Crystal; Space group; Theory; Average Bader volume per Fe atom [Å^3]; Average Bader volume per Sc atom [Å^3]; Average Bader volume per Sn atom [Å^3]; Average Bader volume per O atom [Å^3]
triclinic Fe2ScSnO6; P1; r²SCAN+U; 8.8; 8.5; 10.0; 12.8